Computed values

crystal & symmetry & functional & remark & median photon energy hν for optical transitions [eV] \\
\hline
PbGe₃Te₄ & Pm & revTPSS & doubtful: the cells may differ in a second way, such as a distortion that only some of them made, so their differences needn't come from the stated change & 2.039 \\